First-principles data

Task: estimate the DFT (LDA) result for RbK5As2 (P3m1) (remark: doubtful: it includes the strain energy of another functional's geometry).
Answer: heat of formation -0.36 eV atom⁻¹

Task: estimate the DFT-HSE06 result for Ca$_{3}$CdO$_{2}$S$_{2}$ (No. 25).
Answer: heat of formation -2.16 eV atom⁻¹